Crystal; Case; Functional; Remark; Result
silicon (100) surface in the 2×1 reconstruction with one hydrogen atom at each end of every dimer; "etch step (*Si)2(*SiH)SiH + HCl(g) → (*Si)2SiHCl + *SiH2 (HCl breaking the Si-Si dimer bond; biaxially strained by -2%), 1.14 nm² surface cell"; r2SCAN+rVV10; -; "Si-Cl distance at the transition state (a bond that the reaction forms) 3.16 Å; Si-H distance at the transition state (a bond that the reaction forms) 1.70 Å; scissile Cl–H bond length in the transition structure 1.94 Å; TS bond distance of the Si–Si bond cleaved in the reaction 2.89 Å; lower bound on the magnitude of the TS imaginary frequency 588 cm⁻¹"
α-cristobalite SiO2(101) with 4.9 Si-CH3 per nm²; etch step (*O)3Si(CH3) + HCl(g) → (*O)3SiCl + CH4(g) (HCl replacing CH3), 1.63 nm² surface cell; r2SCAN+rVV10; -; "Si-Cl distance at the transition state (a bond that the reaction forms) 2.64 Å; C-H distance at the transition state (a bond that the reaction forms) 1.20 Å; scissile Cl–H bond length in the transition structure 1.87 Å; scissile Si–C bond length in the transition structure 2.21 Å; lower bound on the magnitude of the TS imaginary frequency 309 cm⁻¹"
bare Mo(110) surface; "reaction Cl* + SiMe3* → SiMe3Cl (ligand's removal by a reducing agent's fragment; following SiMe3Cl → SiMe3* + Cl*; the grafted Si is bonded to three Mo of the surface), 1.12 nm² surface cell"; r2SCAN+rVV10; -; "transition-state interatomic distance of the Si–Cl bond made in the reaction 2.46 Å; length of the shortest of 3 scissile Si–Mo bonds in the TS geometry 3.54 Å; TS bond length r(Si–Mo), longest of 3 bonds broken in the reaction 5.27 Å; length of the shortest of 3 scissile Cl–Mo bonds in the TS geometry 2.54 Å; TS bond length r(Cl–Mo), longest of 3 bonds broken in the reaction 3.49 Å; transition-state interatomic distance of the C–Mo bond broken in the reaction, smaller of two values 4.22 Å"
Si0.5Ge0.5(100)-(2×1), with one Cl on each dimer atom; etch step (*Ge)(*GeCl)(*Si)SiCl + HCl(g) → (*GeCl)(*Si)SiCl2 + *GeH (HCl breaking the Si-Ge back bond), 1.22 nm² cell; r2SCAN+rVV10; one random arrangement of the alloy; "r(Si-Cl) at the TS, bond formed 2.81 Å; r(Ge-H) at the TS, bond formed 1.76 Å; r(Cl-H) at the TS, bond broken 1.83 Å; r(Si-Ge) at the TS, bond broken 2.78 Å; minimum possible magnitude of the TS imaginary frequency 476 cm⁻¹"
bare TiN(100); reaction SiMe2Cl2 → SiMe2Cl* + Cl* (SiMe2Cl2 = dichlorodimethylsilane), 1.16 nm² cell; r2SCAN+rVV10; -; "d_TS(Si–Cl) of the bond cleaved in the reaction 3.48 Å; TS imaginary frequency (lower bound) 56 cm⁻¹; ΔE_ZPE of the transition state with respect to the isolated reactants 0.01 eV"
amorphous Si2N2O with surface concentrations [NH2] = 1.7 nm⁻², [OH] = 3.4 nm⁻² and [NH] = 3.4 nm⁻²; "etch step (*NH)(*O)SiF2 + HCl(g) → (*O)SiClF2···*NH2 (HCl adding across the Si-N back bond; once the site has reacted with 1 HF), 1.18 nm² cell, at the silicon atom that initially has bonds of 1.58 and 1.60 Å to fluorine, 1.62 Å to oxygen and 1.68 Å to nitrogen"; r2SCAN+rVV10; "one patch of a glass that a learned potential made; one site of one small amorphous model; other bonds change too; the saddle covers only a later part of the step; the surface is metastable, as it has a lower form"; "Si-Cl distance at the transition state (a bond that the reaction forms) 2.72 Å; N-H distance at the transition state (a bond that the reaction forms) 1.02 Å; scissile Cl–H bond length in the transition structure 2.33 Å"
a-Si3N4 surface at coverages of 4.3 nm⁻² for NH2 and 4.3 nm⁻² for NH; "etch step (*N)2SiF2 + HCl(g) → (*N)SiClF2 + *NH (HCl breaking the Si-N back bond; once the site has reacted with 1 HF; the site also has a dative bond to *NH), at the Si that starts bonded to F at 1.64, F at 1.68, N at 1.86, N at 1.96 and N at 1.97 Å, whose 1.86 Å bond breaks, 1.16 nm² cell"; r2SCAN+rVV10; "one patch of a glass that a learned potential made; one site of one small amorphous model; the saddle covers only a later part of the step; the surface is metastable, as it has a lower form"; "Si-Cl distance at the transition state (a bond that the reaction forms) 2.73 Å; N-H distance at the transition state (a bond that the reaction forms) 1.56 Å; scissile Cl–H bond length in the transition structure 1.53 Å; scissile Si–N bond length in the transition structure 2.09 Å; lower bound on the magnitude of the TS imaginary frequency 968 cm⁻¹"
bare W(110); reaction SiH2Cl2 → SiH2Cl* + Cl* (dissociative adsorption), 1.13 nm² cell; r2SCAN+rVV10; -; "d(Si–Cl) at the TS (bond cleaved) 2.55 Å; lower bound on ν_imag at the transition state 140 cm⁻¹"
bare Ru(0001) surface; reaction Si(nPr)Cl3 → SiC3H7* + Cl* + Cl* + Cl* (Si(nPr)Cl3 = trichloro(propyl)silane), 1.01 nm² supercell; r2SCAN+rVV10; -; "d_TS(Si–Cl) of the bond cleaved in the reaction 2.17 Å; TS imaginary frequency (lower bound) 166 cm⁻¹"